First-principles data

an In vacancy near the interface of pseudomorphic In0.5Ga0.5As on InP(001), 0.8 Å into the InP from interface 1, at a site bonded to 2 As + 2 P
functional: hybrid DFT (HSE06)
remark: one site in one model; one charge is only metastable; this method missed its lab check
vertical transition level relative to the valence band maximum of In₀.₅Ga₀.₅As, q = -2 → -3: 0.78 eV
lattice relaxation energy following the vertical -2 → -3 transition: 0.17 eV
vertical transition level relative to the valence band maximum of In₀.₅Ga₀.₅As, q = -3 → -2: 0.46 eV
lattice relaxation energy following the vertical -3 → -2 transition: 0.15 eV
ΔQ between the relaxed geometries of charge states -2 and -3: 3.0 amu^½ Å

Ga at the As site near the cation-terminated In₀.₅Ga₀.₅As(001) interface with Al₂O₃ on top, 8.0 Å into the In₀.₅Ga₀.₅As from interface 1, the upper cation-terminated (001) face of In₀.₅Ga₀.₅As against Al₂O₃, site bonded to 2 Ga + 2 In
functional: hybrid DFT (HSE06)
remark: one site in one model; one charge is only metastable; this method missed its lab check; includes rebonding
vertical transition level relative to the valence band maximum of In₀.₅Ga₀.₅As, q = +1 → 0: 0.16 eV
lattice relaxation energy following the vertical +1 → 0 transition: 0.25 eV
ΔQ between the relaxed geometries of charge states +1 and 0: 5.5 amu^½ Å